DFT results

According to GGA-PBEsol, InGa₂Al₃N₆ (P3m1, no. 156) (under uniaxial strain of -3% in the [0001] direction) has a strain energy of 10.09 meV per atom and a uniaxial stress (+ tensile, − compressive) of -8.942 GPa.

According to PET-OMat-S+D3(BJ) (machine-learned potential), marcasite-type RuSb2 (Pnnm) (-1% biaxial strain in the (001) plane) has a strain energy of 4.805 meV per atom and an average in-plane stress (σxx + σyy)/2 (tensile > 0) of -3.759 GPa.